r²SCAN run on O_i near the SiO2/Si(001) interface in model 2, 1.5 Å into the Si from interface 1, bonded to 2 Si at charge 0 (remark: one site in one model; shallow levels aren't counted) finished: stable charge across the gap of Si = 0.00 e
HISS run on regular Si-Si bond near the Si4O5N2/Si(001) interface with an O atom added, a-Si4O5N2 side of interface 2, d = 0.1 Å (remark: one site in one model; shallow levels aren't counted; the defect moves or rebonds away from this site) finished: stable charge across the gap of Si = 0.00 e
HISS run on O interstitial close to the Si(001)/HfO2 interface, 6.5 Å into the amorphous HfO2 from interface 1, the upper (001) face of Si against HfO2, bonded to 3 Hf + 1 O at charge 0, bonded to 3 Hf at charge -2 (remark: one site in one model; shallow levels aren't counted; includes a wider rearrangement of the stack; its depth differs with its charge) finished: stable charge across the gap of Si = -2 e
HSE run on regular Si atom (as a self-trapping site) near the interface of HfO2/SiO2 on Si(001) (model 2), a-SiO2, 2.3 Å from interface 3, the 2nd SiO2/HfO2 interface, site with 4 O neighbours (remark: one site in one model; shallow levels aren't counted) finished: stable charge across the gap of Si = 0.00 e